DFT results

## gaseous SeCl(NiPr2), name: chloro(diisopropylamido)selenium
ωB97X-D3(BJ) results
q_Hirshfeld(Se): 0.16 e
q_Hirshfeld(Cl): -0.18 e
ligand charge (Hirshfeld), diisopropylamido: 0.03 e